Computed values

gas-phase reaction CH3CH2SH + SiH(NH2)3 → H2 + Si(NH2)3(SCH2CH3), second reactant: a molecular model of a hydride on nitride; surface modeled: silicon nitride
functional: transition-state theory with Eckart tunneling on PBE0-D3(BJ)//ωB97X-D3(BJ)
remark: not checked against measurements
log10 of the rate constant in cm³ molecule⁻¹ s⁻¹ (100 °C, high-pressure limit): -34.5
log10 of the rate constant in cm³ molecule⁻¹ s⁻¹ (200 °C, high-pressure limit): -30.5
log10 of the rate constant in cm³ molecule⁻¹ s⁻¹ (300 °C, high-pressure limit): -27.9
log10 of the rate constant in cm³ molecule⁻¹ s⁻¹ (400 °C, high-pressure limit): -26.1

silyl-transfer reaction ZrCl4 + SiH2Cl2 → Zr(SiHCl2)Cl3 + HCl in the gas phase
functional: transition-state theory with Eckart tunneling on PBE0-D3(BJ)//ωB97X-D3(BJ)
remark: not checked against measurements
log10 of the rate constant in cm³ molecule⁻¹ s⁻¹ (100 °C, high-pressure limit): -38.6
log10 of the rate constant in cm³ molecule⁻¹ s⁻¹ (200 °C, high-pressure limit): -33.4
log10 of the rate constant in cm³ molecule⁻¹ s⁻¹ (300 °C, high-pressure limit): -30.0
log10 of the rate constant in cm³ molecule⁻¹ s⁻¹ (400 °C, high-pressure limit): -27.6

homogeneous gas reaction in which BCl3 and SiH(CH3)3 swap ligands to yield BHCl2 and SiCl(CH3)3
functional: transition-state theory with Eckart tunneling on CCSD(T)//ωB97X-D3(BJ)
remark: not checked against measurements
log10 of the rate constant in cm³ molecule⁻¹ s⁻¹ (100 °C, high-pressure limit): -23.8
log10 of the rate constant in cm³ molecule⁻¹ s⁻¹ (200 °C, high-pressure limit): -21.8
log10 of the rate constant in cm³ molecule⁻¹ s⁻¹ (300 °C, high-pressure limit): -20.5
log10 of the rate constant in cm³ molecule⁻¹ s⁻¹ (400 °C, high-pressure limit): -19.5

homogeneous gas reaction in which Ir(CH2CHCH2)(CO)3 and SiH2Cl2 swap ligands to yield IrCl(CO)3 and SiH2ClCH2CHCH2
functional: transition-state theory with Eckart tunneling on ωB97M-V//ωB97X-D3(BJ)
remark: not checked against measurements; part of the path wasn't followed, so the barrier may be higher
log10 of the rate constant in cm³ molecule⁻¹ s⁻¹ (100 °C, high-pressure limit): -30.5
log10 of the rate constant in cm³ molecule⁻¹ s⁻¹ (200 °C, high-pressure limit): -27.3
log10 of the rate constant in cm³ molecule⁻¹ s⁻¹ (300 °C, high-pressure limit): -25.2
log10 of the rate constant in cm³ molecule⁻¹ s⁻¹ (400 °C, high-pressure limit): -23.7

vapor-phase conversion of SiHCl3 and SiCl3 into SiHCl2 and SiCl4 by an abstraction mechanism
functional: transition-state theory with Eckart tunneling on PBE0-D3(BJ)//ωB97X-D3(BJ)
log10 of the rate constant in cm³ molecule⁻¹ s⁻¹ (100 °C, high-pressure limit): -22.1
log10 of the rate constant in cm³ molecule⁻¹ s⁻¹ (200 °C, high-pressure limit): -20.4
log10 of the rate constant in cm³ molecule⁻¹ s⁻¹ (300 °C, high-pressure limit): -19.3
log10 of the rate constant in cm³ molecule⁻¹ s⁻¹ (400 °C, high-pressure limit): -18.4

the gas-phase protolysis Al(CH3CH(CH3)O)(CH3)2 + HCl → Al(CH3CH(CH3)O)(CH3)Cl + CH4
functional: transition-state theory with Eckart tunneling on PW6B95-D3(BJ)//ωB97X-D3(BJ)
remark: the same calculation in ωB97M-V missed its lab check on rates
log10 of the rate constant in cm³ molecule⁻¹ s⁻¹ (100 °C, high-pressure limit): -15.1
log10 of the rate constant in cm³ molecule⁻¹ s⁻¹ (200 °C, high-pressure limit): -14.8
log10 of the rate constant in cm³ molecule⁻¹ s⁻¹ (300 °C, high-pressure limit): -14.6
log10 of the rate constant in cm³ molecule⁻¹ s⁻¹ (400 °C, high-pressure limit): -14.5

Ir(acac)(CO) + H2O → IrH(acac)(OH)(CO) (gas-phase oxidative addition), acac: acetylacetonate
functional: transition-state theory with Eckart tunneling on PW6B95-D3(BJ)//ωB97X-D3(BJ)
remark: the same calculation in ωB97M-V missed its lab check on rates; overstated, as the saddle lies below the reactants; may be far slower at low pressure
log10 of the rate constant in cm³ molecule⁻¹ s⁻¹ (100 °C, high-pressure limit): -9.3
log10 of the rate constant in cm³ molecule⁻¹ s⁻¹ (200 °C, high-pressure limit): -9.6
log10 of the rate constant in cm³ molecule⁻¹ s⁻¹ (300 °C, high-pressure limit): -10.1
log10 of the rate constant in cm³ molecule⁻¹ s⁻¹ (400 °C, high-pressure limit): -10.5

Rh(acac)(CO) + H2O → RhH(acac)(OH)(CO) (gas-phase oxidative addition), acac: acetylacetonate
functional: transition-state theory with Eckart tunneling on r²SCAN-D4//ωB97X-D3(BJ)
remark: the same calculation in ωB97M-V missed its lab check on rates; may be far slower at low pressure
log10 of the rate constant in cm³ molecule⁻¹ s⁻¹ (100 °C, high-pressure limit): -11.4
log10 of the rate constant in cm³ molecule⁻¹ s⁻¹ (200 °C, high-pressure limit): -11.9
log10 of the rate constant in cm³ molecule⁻¹ s⁻¹ (300 °C, high-pressure limit): -12.2
log10 of the rate constant in cm³ molecule⁻¹ s⁻¹ (400 °C, high-pressure limit): -12.3

gas-phase oxidative addition Ru(chd)(CO)2 + CH4 → RuH(CH3)(chd)(CO)2, chd: 1,3-cyclohexadiene
functional: transition-state theory with Eckart tunneling on PBE0-D3(BJ)//ωB97X-D3(BJ)
remark: the same calculation in ωB97M-V missed its lab check on rates; may be far slower at low pressure
log10 of the rate constant in cm³ molecule⁻¹ s⁻¹ (100 °C, high-pressure limit): -22.3
log10 of the rate constant in cm³ molecule⁻¹ s⁻¹ (200 °C, high-pressure limit): -20.4
log10 of the rate constant in cm³ molecule⁻¹ s⁻¹ (300 °C, high-pressure limit): -19.1
log10 of the rate constant in cm³ molecule⁻¹ s⁻¹ (400 °C, high-pressure limit): -18.2

vapor-phase conversion of TiBr4 and CH3 into TiBr3 and CH3Br by an abstraction mechanism
functional: transition-state theory with Eckart tunneling on r²SCAN-D4//ωB97X-D3(BJ)
remark: not checked against measurements
log10 of the rate constant in cm³ molecule⁻¹ s⁻¹ (100 °C, high-pressure limit): -16.0
log10 of the rate constant in cm³ molecule⁻¹ s⁻¹ (200 °C, high-pressure limit): -14.4
log10 of the rate constant in cm³ molecule⁻¹ s⁻¹ (300 °C, high-pressure limit): -13.6
log10 of the rate constant in cm³ molecule⁻¹ s⁻¹ (400 °C, high-pressure limit): -13.2

homogeneous gas reaction in which WCl5 and SiH2I2 swap ligands to yield WCl4I and SiH2ClI
functional: transition-state theory with Eckart tunneling on PW6B95-D3(BJ)//ωB97X-D3(BJ)
remark: not checked against measurements; strong spin-orbit coupling is left out
log10 of the rate constant in cm³ molecule⁻¹ s⁻¹ (100 °C, high-pressure limit): -21.3
log10 of the rate constant in cm³ molecule⁻¹ s⁻¹ (200 °C, high-pressure limit): -20.0
log10 of the rate constant in cm³ molecule⁻¹ s⁻¹ (300 °C, high-pressure limit): -19.2
log10 of the rate constant in cm³ molecule⁻¹ s⁻¹ (400 °C, high-pressure limit): -18.6

the gas-phase reaction HF + Si(CH3)(OSiH3)3 → CH4 + SiF(OSiH3)3, second reactant: a molecular model of a methyl; surface modeled: a low-k organosilicate
functional: transition-state theory with Eckart tunneling on CCSD(T)//ωB97X-D3(BJ)
remark: not checked against measurements
log10 of the rate constant in cm³ molecule⁻¹ s⁻¹ (100 °C, high-pressure limit): -35.4
log10 of the rate constant in cm³ molecule⁻¹ s⁻¹ (200 °C, high-pressure limit): -30.8
log10 of the rate constant in cm³ molecule⁻¹ s⁻¹ (300 °C, high-pressure limit): -27.8
log10 of the rate constant in cm³ molecule⁻¹ s⁻¹ (400 °C, high-pressure limit): -25.6

the gas-phase reaction MoO2Cl2 + C6H5OH → MoO(OC6H5)(OH)Cl2, second reactant: a molecular model of a phenolic hydroxyl; surface modeled: an oxidised carbon mask, or a resist
functional: transition-state theory with Eckart tunneling on PBE0-D3(BJ)//ωB97X-D3(BJ)
remark: not checked against measurements
log10 of the rate constant in cm³ molecule⁻¹ s⁻¹ (100 °C, high-pressure limit): -24.0
log10 of the rate constant in cm³ molecule⁻¹ s⁻¹ (200 °C, high-pressure limit): -22.3
log10 of the rate constant in cm³ molecule⁻¹ s⁻¹ (300 °C, high-pressure limit): -21.2
log10 of the rate constant in cm³ molecule⁻¹ s⁻¹ (400 °C, high-pressure limit): -20.4

gas-phase ligand-exchange reaction SnCl4 + SiH3N(CH3)2 → Sn(N(CH3)2)Cl3 + SiH3Cl
functional: transition-state theory with Eckart tunneling on r²SCAN-D4//ωB97X-D3(BJ)
remark: not checked against measurements
log10 of the rate constant in cm³ molecule⁻¹ s⁻¹ (100 °C, high-pressure limit): -20.2
log10 of the rate constant in cm³ molecule⁻¹ s⁻¹ (200 °C, high-pressure limit): -19.2
log10 of the rate constant in cm³ molecule⁻¹ s⁻¹ (300 °C, high-pressure limit): -18.6
log10 of the rate constant in cm³ molecule⁻¹ s⁻¹ (400 °C, high-pressure limit): -18.1

protonolysis channel of the gas-phase TiF4 + (CH3)2NNH2 reaction leading to Ti(CH3N(CH3)NH)F3 + HF
functional: transition-state theory with Eckart tunneling on ωB97M-V//ωB97X-D3(BJ)
remark: this method missed its lab check on rates
log10 of the rate constant in cm³ molecule⁻¹ s⁻¹ (100 °C, high-pressure limit): -18.6
log10 of the rate constant in cm³ molecule⁻¹ s⁻¹ (200 °C, high-pressure limit): -17.8
log10 of the rate constant in cm³ molecule⁻¹ s⁻¹ (300 °C, high-pressure limit): -17.2
log10 of the rate constant in cm³ molecule⁻¹ s⁻¹ (400 °C, high-pressure limit): -16.8

homogeneous gas reaction in which SiH3N(CH3)2 and SiCl4 swap ligands to yield SiH2ClN(CH3)2 and SiHCl3
functional: transition-state theory with Eckart tunneling on r²SCAN-D4//ωB97X-D3(BJ)
remark: not checked against measurements
log10 of the rate constant in cm³ molecule⁻¹ s⁻¹ (100 °C, high-pressure limit): -33.4
log10 of the rate constant in cm³ molecule⁻¹ s⁻¹ (200 °C, high-pressure limit): -29.5
log10 of the rate constant in cm³ molecule⁻¹ s⁻¹ (300 °C, high-pressure limit): -27.0
log10 of the rate constant in cm³ molecule⁻¹ s⁻¹ (400 °C, high-pressure limit): -25.3

gas-phase protolysis MoOCl4 + (CH3)2NNH2 → MoO(CH3N(CH3)NH)Cl3 + HCl
functional: transition-state theory with Eckart tunneling on ωB97M-V//ωB97X-D3(BJ)
remark: this method missed its lab check on rates; overstated, as the saddle lies below the reactants
log10 of the rate constant in cm³ molecule⁻¹ s⁻¹ (100 °C, high-pressure limit): -9.6
log10 of the rate constant in cm³ molecule⁻¹ s⁻¹ (200 °C, high-pressure limit): -10.3
log10 of the rate constant in cm³ molecule⁻¹ s⁻¹ (300 °C, high-pressure limit): -11.1
log10 of the rate constant in cm³ molecule⁻¹ s⁻¹ (400 °C, high-pressure limit): -11.7

gas-phase reaction HfI4 + Si(NH2)4 → Hf(NH2)I3 + SiI(NH2)3, second reactant: a molecular model of an amino group; surface modeled: silicon nitride
functional: transition-state theory with Eckart tunneling on PW6B95-D3(BJ)//ωB97X-D3(BJ)
remark: not checked against measurements; the pair has a much lower bound form, so the molecule may stay on the site instead; another of the model's groups binds in the highest saddle, which may lie too low; overstated, as the saddle lies below the reactants; the pair may be trapped as a complex
log10 of the rate constant in cm³ molecule⁻¹ s⁻¹ (100 °C, high-pressure limit): -11.9
log10 of the rate constant in cm³ molecule⁻¹ s⁻¹ (200 °C, high-pressure limit): -10.8
log10 of the rate constant in cm³ molecule⁻¹ s⁻¹ (300 °C, high-pressure limit): -11.3
log10 of the rate constant in cm³ molecule⁻¹ s⁻¹ (400 °C, high-pressure limit): -12.0

homogeneous gas reaction in which Ni(PF3)3 oxidatively adds NH3 to afford NiH(NH2)(PF3)3
functional: transition-state theory with Eckart tunneling on r²SCAN-D4//ωB97X-D3(BJ)
remark: the same calculation in ωB97M-V missed its lab check on rates; needs a change of spin, so may be far slower; may be far slower at low pressure; a path in another spin may be far faster
log10 of the rate constant in cm³ molecule⁻¹ s⁻¹ (100 °C, triplet path, high-pressure limit): -46.2
log10 of the rate constant in cm³ molecule⁻¹ s⁻¹ (200 °C, triplet path, high-pressure limit): -39.2
log10 of the rate constant in cm³ molecule⁻¹ s⁻¹ (300 °C, triplet path, high-pressure limit): -34.5
log10 of the rate constant in cm³ molecule⁻¹ s⁻¹ (400 °C, triplet path, high-pressure limit): -31.1

the gas-phase reaction Al(CH3CH(CH3)O)(CH3)2 + Si(OH)3(Si(OH)3) → Al(Si(OH)3)(CH3)2 + Si(OH)3(OCH(CH3)2), second reactant: a molecular model of an oxygen vacancy, which is an Si-Si bond; surface modeled: silica
functional: transition-state theory with Eckart tunneling on PBE0-D3(BJ)//ωB97X-D3(BJ)
remark: not checked against measurements; the pair has a much lower bound form, so the molecule may stay on the site instead; another of the model's groups binds in the highest saddle, which may lie too low; overstated, as the saddle lies below the reactants
log10 of the rate constant in cm³ molecule⁻¹ s⁻¹ (100 °C, high-pressure limit): -15.4
log10 of the rate constant in cm³ molecule⁻¹ s⁻¹ (200 °C, high-pressure limit): -16.0
log10 of the rate constant in cm³ molecule⁻¹ s⁻¹ (300 °C, high-pressure limit): -16.3
log10 of the rate constant in cm³ molecule⁻¹ s⁻¹ (400 °C, high-pressure limit): -16.6

vapor-phase conversion of MoI4 and SiH3 into MoI3 and SiH3I by an abstraction mechanism
functional: transition-state theory with Eckart tunneling on PBE0-D3(BJ)//ωB97X-D3(BJ)
remark: not checked against measurements; in ωB97M-V at 300 °C it's limited by collisions, so only an upper bound; overstated, as the saddle lies below the reactants
log10 of the rate constant in cm³ molecule⁻¹ s⁻¹ (100 °C, high-pressure limit): -9.4
log10 of the rate constant in cm³ molecule⁻¹ s⁻¹ (200 °C, high-pressure limit): -9.3
log10 of the rate constant in cm³ molecule⁻¹ s⁻¹ (300 °C, high-pressure limit): -9.3
log10 of the rate constant in cm³ molecule⁻¹ s⁻¹ (400 °C, high-pressure limit): -9.4

gas-phase protolysis Si(CH3)3(N(CH3)2) + HI → SiI(CH3)3 + HN(CH3)2
functional: transition-state theory with Eckart tunneling on PBE0-D3(BJ)//ωB97X-D3(BJ)
remark: the same calculation in ωB97M-V missed its lab check on rates; overstated, as the saddle lies below the reactants
log10 of the rate constant in cm³ molecule⁻¹ s⁻¹ (100 °C, high-pressure limit): -15.4
log10 of the rate constant in cm³ molecule⁻¹ s⁻¹ (200 °C, high-pressure limit): -15.2
log10 of the rate constant in cm³ molecule⁻¹ s⁻¹ (300 °C, high-pressure limit): -15.1
log10 of the rate constant in cm³ molecule⁻¹ s⁻¹ (400 °C, high-pressure limit): -14.9

the gas-phase ligand exchange Pt(CH3)2(CO)2 + AlCl3 → Pt(CH3)Cl(CO)2 + Al(CH3)Cl2
functional: transition-state theory with Eckart tunneling on PBE0-D3(BJ)//ωB97X-D3(BJ)
remark: not checked against measurements; overstated, as the saddle lies below the reactants
log10 of the rate constant in cm³ molecule⁻¹ s⁻¹ (100 °C, high-pressure limit): -16.5
log10 of the rate constant in cm³ molecule⁻¹ s⁻¹ (200 °C, high-pressure limit): -16.3
log10 of the rate constant in cm³ molecule⁻¹ s⁻¹ (300 °C, high-pressure limit): -16.1
log10 of the rate constant in cm³ molecule⁻¹ s⁻¹ (400 °C, high-pressure limit): -16.0

gas-phase ligand exchange Ni(CH2CHCH2)Cp + Zn(C2H5)2 → Ni(C2H5)Cp + Zn(CH2CHCH2)(C2H5)
functional: transition-state theory with Eckart tunneling on r²SCAN-D4//ωB97X-D3(BJ)
remark: not checked against measurements
log10 of the rate constant in cm³ molecule⁻¹ s⁻¹ (100 °C, high-pressure limit): -24.0
log10 of the rate constant in cm³ molecule⁻¹ s⁻¹ (200 °C, high-pressure limit): -20.8
log10 of the rate constant in cm³ molecule⁻¹ s⁻¹ (300 °C, high-pressure limit): -18.7
log10 of the rate constant in cm³ molecule⁻¹ s⁻¹ (400 °C, high-pressure limit): -17.3